* clean alpha-Al2O3 (0001), ordered monolayer of the carboxylic acid C3H6O2 (R-COOH → RCOO* + H*, R = ethyl, H* on a surface anion), molecular coverage 2.56 nm⁻², 1 per periodic cell: rev-vdW-DF2 average number of bonds anchoring the adsorbate to the surface 1 per molecule, adsorbate–substrate bond distance r(O–Al) 1.80 Å
* adsorbate-free Cu(111) surface, ordered monolayer of the carboxylic acid C7H6O2 (R-COOH → RCOO* + ½ H2, R = phenyl), molecular coverage 4.55 nm⁻², 2 per periodic cell: rev-vdW-DF2 average number of bonds anchoring the adsorbate to the surface 2 per molecule, mean bond length between adsorbate O and surface Cu 1.99 Å
* adsorbate-free Mo(110) surface, ordered monolayer of the thiol C2H6S (R-SH → RS* + ½ H2, R = ethyl), molecular coverage 4.09 nm⁻², 2 per periodic cell: rev-vdW-DF2 average number of bonds anchoring the adsorbate to the surface 3 per molecule, mean bond length between adsorbate S and surface Mo 2.44 Å
* (-111) face of bare monoclinic HfO2, ordered monolayer of the thiol C12H10S (R-SH → RS* + H*, R = biphenyl-4-yl, H* on a surface anion), molecular coverage 4.58 nm⁻², 2 per periodic cell: rev-vdW-DF2 (remark: protons moved, so the layer isn't quite the equation's product) average number of bonds anchoring the adsorbate to the surface 1.5 per molecule, mean bond length between adsorbate S and surface Hf 2.98 Å
* α-SiO2(0001) (quartz) bearing 9.7 geminal Si-OH groups per nm², ordered monolayer of the aminosilane C6H17NSi (O-H* + R-SiMe2(NMe2) → O-SiMe2R* + HNMe2, R = ethyl), molecular coverage 3.25 nm⁻², 2 per periodic cell: rev-vdW-DF2 average number of bonds anchoring the adsorbate to the surface 1 per molecule, mean bond length between adsorbate Si and surface O 1.69 Å
* bare W(110), ordered monolayer of the thiol C2H6S (R-SH → RS* + ½ H2, R = ethyl), 4.72 molecules per nm², 1 per cell: rev-vdW-DF2 average number of bonds anchoring the adsorbate to the surface 3 per molecule, mean bond length between adsorbate S and surface W 2.49 Å